Compound & Space group & System & Functional & Diffusion barrier of potassium vacancies along the easiest route, computed with a machine-learning force field (MLFF) [eV] \\
\hline
tetragonal KCoO$_2$ & I$\bar{4}$2d, No. 122 & ion: K, by: vacancy, directions: 1 & a learned potential (on structures that it relaxed and DFT didn't) & 0.21 \\